Simulation summary

- Fm-3m NaBr (100)/Fm-3m LaN (100) interface: r²SCAN+rVV10 with HSE06 band edges VBO (NaBr − LaN) -3.47 eV, CBO (NaBr − LaN) 1.22 eV
- P-1 HfZrO4 (001) [baddeleyite (001)]/Pcca BiGaO3 (001) interface: r²SCAN+rVV10 with HSE06 band edges VBO (HfZrO4 − BiGaO3) -1.48 eV, CBO (HfZrO4 − BiGaO3) 0.952 eV
- P6/mmm YCu5(10-10) on Pmc21 AlGaN2(010) [wurtzite (10-10)]: r²SCAN+rVV10 shortest interatomic distance across the interface 2.38 Å, interface dipole (ID) -0.748 eV
- C3Ta7 (P6_3): r²SCAN net magnetic moment μ 0.0 Bohr magnetons per atom
- BePt/amorphous SiO2 stack: r²SCAN with HSE06 band edges (remark: a learned potential made the glass; doubtful) Schottky barrier Φp 4.71 eV
- AlNi4Th (Cmmm), partner: Mg(0001): r²SCAN adhesion work on the Mg(0001) surface (r2SCAN meta-GGA) 2.08 J/m2, ratio of work of adhesion to work of cohesion for the interface with Mg(0001) (DFT-r2SCAN) 1.70
- Fd-3m TiW (110) [bcc (110)]/Fm-3m CdF2 (110), fit 3: r²SCAN+rVV10 shortest interatomic distance across the interface 2.01 Å, interface dipole (ID) 0.819 eV
- P63/mmc Ta2GaC(0001) on P42/mnm MgF2(101): r²SCAN+rVV10 (remark: this method failed a lab check: work of separation) work of separation (WoS) 1.21 J/m2
- BaCdFP (P4/nmm): an estimate of the branch point (r²SCAN+rVV10) E_CNL − EV 0.07 eV
- Pt3Ca/amorphous SiO2 stack: r²SCAN with HSE06 band edges (remark: a learned potential made the glass; doubtful) Schottky barrier Φp 5.77 eV
- bilayer Pt2TlSe3: r²SCAN+rVV10 (remark: this method failed a lab check: normal stiffness) out-of-plane interlayer force constant per unit area 68.1 GPa/nm
- Ti9C4 (P31m): r²SCAN shear modulus μ 81 GPa, E 205 GPa